First-principles data

rev-vdW-DF2 run on CH3CCHCCH2* → CH2CCHCCH2* + H* on Al/Cu-terminated η2-CuAl(001) (axes b < c < a) (remark: this method missed its lab check) finished: transition-state energy relative to the adsorbed reactant = 1.20 eV
rev-vdW-DF2 run on the reaction N2O* → N2* + O* on Ru(0001) precovered with 9.8 CO per nm², 1.02 nm² cell (remark: this method missed its lab check on clean surfaces' barriers) finished: transition-state energy relative to the adsorbed reactant = 0.49 eV, reverse reaction barrier with respect to separately adsorbed products = 3.20 eV, E_a,app (from the gas-phase reactant) = -0.33 eV, coverage-induced shift of the transition-state energy from its clean-surface value, both relative to the gas phase = 0.88 eV
optB88-vdW//rev-vdW-DF2 run on the reaction SiH3Cl* → SiH3* + Cl* on Si-terminated C54-TiSi2(111) precovered with 3.7 N(CH3)2 per nm², 1.36 nm² cell (remark: the same calculation in rev-vdW-DF2 missed its lab check on clean surfaces' barriers; an adsorbed state may be short-lived; it may split as it lands; the layer rearranges into a higher form than its reference, and a lower one may exist) finished: transition-state energy relative to the adsorbed reactant = 0.85 eV
RPBE//rev-vdW-DF2 run on elementary step CH2CNCCH* → CHCN* + CH2C* on CoSi2(110) with mixed Co/Si termination (remark: the barrier may be far too high, as the path may not begin at the reactant's lowest pose) finished: transition-state energy relative to the adsorbed reactant = 1.25 eV, E_a,app (from the gas-phase reactant) = -1.35 eV